Computed values

At the r2SCAN+rVV10 level, the band of the Si-O stretch of OH bonded to Si (the lower in wavenumber of 2 such; 2 modes per cell) at the reacting site after the step O-H* + SiMe3(OEt) → O-SiMe2(OEt)* + CH4 on amorphous SiO2 with 4.1 OH per nm² (1.5 nm² cell) (remark: such values missed their lab check in r2SCAN+rVV10; one small patch, and a learned potential made the glass; the product may have lower forms) shows a harmonic freq. (intensity-weighted avg.) of 956 cm-1 and a harmonic wavenumber with deuterium substituted for hydrogen of 954 cm-1.
At the DFT-PBEsol level, a BaZrO$_{3}$-based perovskite alloy with 1 In on the Zr sublattice and 1 F on the O sublattice per 8 formula units (unstressed, most stable arrangement identified, Pm space group, pseudo-cubic notation with a ≤ b ≤ c) (remark: the same calculation in PBEsol on the r2SCAN+rVV10 structure missed its lab check; its symmetry isn't settled) shows a high-frequency dielectric constant along a of 4.79, an ε$_{∞}$ along b of 4.85 and a cc component of the high-frequency dielectric tensor ε$_{∞}$ of 4.72.
At the r2SCAN+rVV10//rev-vdW-DF2 level, the dissociation of adsorbed SiH$_{3}$CH$_{3}$ into adsorbed SiH$_{2}$CH$_{3}$ and H on O-covered, Si-terminated tetragonal WSi$_{2}$(112) (12.9 O nm⁻²) (1.24 nm² surface supercell) (remark: not checked against measurements; the surface itself rearranges; may include a further rebuilding of the surface) shows a reaction energy E$_{rxn}$, non-interacting separate adsorbates of -0.24 eV.
According to DD-PBE0 on r2SCAN geometries, Sn_i in amorphous ZrO$_{2}$ (q = +4, midgap Fermi level, mean over the most stable site in each supercell) (remark: not checked against measurements; a learned potential made the glass) has an E$_{sol}$ (ref. free Sn atom) of -3.92 eV.
According to r2SCAN+rVV10 on rev-vdW-DF2 geometries, an ordered monolayer of the carboxylic acid C9H18O2 (R-COOH → RCOO* + ½ H2, R = octyl) on bare Al(111) (4.15 molecules per nm², 2 per cell) (remark: not checked against measurements) has a substrate workfunction (WF) before SAM deposition of 4.15 eV.
According to PBEsol ΔSCF on r2SCAN geometries, a W atom (bonded to 1 C at 2.03 Å, 1 O at 2.55 Å and 9 W at 2.65 to 3.19 Å; bonded to the added C; in the electrode's outer plane) at C on O's site (1.5 Å outside the electrode's outer plane) in a stack of W(110)/monoclinic HfO$_{2}$(010)/W(110) with an excess of 5.6 O atoms nm⁻² (remark: atoms' shifts narrowly missed their lab check; one small model of the interface) has an E$_{B}$(W 4f, with defect) − E$_{B}$(W 4f, same atom without defect) of -0.24 eV, a W 4f ΔBE, initial-state part (with defect minus without, same atom) of -0.28 eV and a final-state contribution to the W 4f core-level shift relative to the same atom without the defect of 0.04 eV.
At the DFT (LDA) level, antipolar orthorhombic (Pbca) HfO2 with La on 6.25% of the cation sites and P on 6.25% of the cation sites (stress-free, one quasi-random Hf28La2P2O64 cell) (remark: not checked against measurements; the polar phase is strongly distorted) shows a total energy relative to the ferroelectric orthorhombic phase (Pca21) of 11.9 meV per formula unit.
According to HISS, the H–vacancy complex (H$_{i}$–V$_{N}$) in beta-silicon nitride (space group P6$_{3}$/m) (N site type: 3 × Si at mean 1.74 Å, spin polarization 1 μB at q = -1 and 0 μB at q = -2, metastable minimum used for q = -1) (remark: one charge is never the lowest (negative U)) has a configuration coordinate displacement ΔQ for the -1/-2 transition of 1.78 amu^½ Å and a maximum displacement of any atom between the q = -1 and q = -2 geometries of 0.26 Å.
At the LAK on r2SCAN geometries level, an O atom (bonded to 5 In at 2.21 to 2.55 Å) in amorphous In-Ga oxide (In:Ga = 1:1) (defect-free, quenched sample 5) (remark: such values missed their lab check; a learned potential made the glass) shows a ¹⁷O quadrupole coupling constant (C_Q) of 1.62 MHz.
According to r2SCAN+rVV10//rev-vdW-DF2, CH2CCH adsorbed on Hf/N-terminated HfN(100) (remark: the same calculation in rev-vdW-DF2 missed its lab check) has a formation energy (reference species: CH$_{4}$(g), H$_{2}$(g)) of 3.45 eV.
At the DFT-r2SCAN level, a pair of substitutional Co and F atoms on the Cu sublattice of cubic copper (space group Fm-3m) (108-site cell, d = 4.05 Å (sites 3.57 Å apart), no host neighbours in common) (remark: this method missed its lab check on indium's pairs in Cu and Ag; a lower filling of the d orbitals may be missing) shows a binding energy (positive for attraction) of -0.037 eV.
At the RPBE//rev-vdW-DF2 level, the conversion of adsorbed CH$_{2}$CHCCCHCHC and adsorbed oxygen into adsorbed CHCHCCCHCHC and adsorbed OH on Ir(100) shows a barrier height from the separately adsorbed reactants of 1.18 eV.